First-principles data

formula; symmetry; system; theory; remark; result
Th2TcCo3; R-3m; no spin; r²SCAN; -; "calculated density 12.37 g/cc; energy of cohesion 5.35 eV atom⁻¹; Fermi-level density of states 1.553 per eV per atom"
VCo3Pd2; C2/m; -; r²SCAN; the magnetic order is undecided; net spin moment 0.63 μ_B/atom